Simulation summary

At the r2SCAN level, the neutral Cu_Bi defect in Pd9CuBi2 in P4/mmm (periodic cell with 24 atoms) shows a DOS within ~0.4 eV of EF of 0.794 states/eV per atom.